First-principles data

| Formula | Space group | Case | Theory | Result |
|---|---|---|---|---|
| tetragonal NaBiSn2O6 | P4/mmm, tetragonal | - | DFT (r2SCAN) | ΔEf -1.6 eV atom⁻¹ |
| orthorhombic Nb5Ir7 | Pmm2, orthorhombic | under biaxial strain of +3.6% in the (001) plane, other dimensions fixed | MS-PBEl | DOS within ~0.4 eV of EF 0.866 states/eV per atom |